First-principles data

CoAgAl2 (space group P4/mmm), -3% biaxial strain in the (001) plane; DFT-r2SCAN; mean density of states in a window of roughly ±0.2 eV centred on E_F: 0.279 states/eV per atom; average Fermi velocity: 7.338 10⁵ m/s; spin polarization P close to the Fermi level: 30.87 %; maximum local spin moment: 0.566 μ_B
AlInGa2S6 (space group R3), ε_biax = +2.4% in the (0001) plane; PET-OMat-S (machine-learned potential); volume per atom: 20.1 Å³/atom
In4P2AsN (space group R3m); DFT-PBE; volume per atom: 24.5 Å³/atom
cesium manganese triiodide (space group P63/mmc); r2SCAN+rVV10; electron effective mass m*: 1.87 mₑ
HfZr2SnO8 (space group Amm2), +2.25% shear, axes [001] and [100]; DFT-PBEsol; reciprocal of the direction-averaged inverse hole effective mass: 1.579 mₑ; strain energy E_s: -0.262 meV atom⁻¹; shear stress: -0.066 GPa
Sc2Se2Te, sheet, +1.5% biaxial strain in its plane; HSE03; electron affinity (EA): 4.64 eV
InGa3O6 (space group Cm), uniaxially strained by -1% along [100]; DFT-PBEsol; computed band gap: 1.57 eV [experiment: (In0.25Ga0.75)2O3 (alloy): band gap = 4.55 eV (PLD film)]
Lu2BiAlO6 (space group I4/m); DFT-PBEsol; electron effective mass m*: 0.52 mₑ
Sn2SSe, sheet, on the lattice of Ge2SSe; DFT-PBEsol; VBM depth below vacuum: 4.19 eV
MgZnO2 (space group R-3m); DFT-PBEsol; lowest ω_opt(Γ) (< 0 if imaginary): 164.4 1/cm; orientationally averaged electronic relative permittivity ε_r,∞: 4.030; polarization-averaged long-wavelength refractive index: 2.008; extraordinary minus ordinary refractive index: -0.018
Na3Ag3O2I2 (space group P-4m2), ε_biax = +1% in the (001) plane; MACE-MPA-0 (machine-learned potential); volume per atom: 20.7 Å³/atom
Cr2Tl (space group I4/mmm); optB88-vdW; mean density of states in a window of roughly ±0.2 eV centred on E_F: 0.900 states/eV per atom; average Fermi velocity: 3.059 10⁵ m/s